Crystal	Symmetry	System	experimental value	Functional	Remark	Result
Ga2Se3	R-3	-	Ga2Se3 (cubic, F-43m): formation enthalpy -408.8 kJ/mol (298 K)	SevenNet-l3i5 (machine-learned potential)	-	formation energy from the elements -0.36 eV per atom
monoclinic Si₇Ge₅	Cm	-	-	DFT-PBEsol	-	atomic volume 16.5 A^3/atom
rhombohedral La₄RhAg₂In	R-3m	-	-	DFT (r2SCAN)	-	atomic volume 27.1 A^3/atom
Tl2NaLaF6	I4/m	-	-	hybrid DFT (HSE06)	-	calculated direct gap E_g,dir 5.143 eV; hole eff. mass (directional harmonic avg.) 1.931 m_0
cubic Zn₃CuSe₄	P-43m	-	-	DFT (r2SCAN)	-	lowest Γ-point phonon frequency excluding acoustic modes (imaginary reported as negative) 73.83 cm^-1
rhombohedral C₆H₁₈Cr₂N₁₂	R-3	1 GPa	-	r2SCAN+rVV10	doubtful	hole eff. mass (directional harmonic avg.) 5.585 m_0
Mo4GaTe4Se4	F-43m	-1.5% biaxial strain in the (001) plane	-	hybrid DFT (HSE06)	-	calculated energy band gap 0.00 eV
monoclinic Ba₃Mg₃CdAu₄	Cm	-	-	PET-MAD-S 1.6 (machine-learned potential)	-	formation energy from the elements -0.64 eV per atom
RuF2Br2	Cmmm	-	-	MS-PBEl	not the ground state	net magnetization 0.40 μB per atom
orthorhombic CuGeP₂	Ama2	-	-	DFT (r2SCAN)	-	density 4.436 g/cm³; nearest-neighbor distance averaged over all atoms 2.262 Å; lattice parameter a 7.450 Å; length of lattice vector b 7.586 Å; lattice constant c 10.50 Å
orthorhombic SrNiPdGeSi	Pma2	-	-	DFT-PBEsol	-	atomic volume 17.5 A^3/atom
rhombohedral InGeP	R3m	-	-	DFT (r2SCAN)	doubtful	density 5.229 g/cm³; closest interatomic contact involving indium 3.139 Å